Simulation summary

## SiMe3Cl adsorbed on 4H-SiC(000-1), with one H on each top C atom, coverage 1.02 per nm², intact
r²SCAN+rVV10 results
shortest non-bonded adsorbate Cl to surface H distance: 3.00 angstrom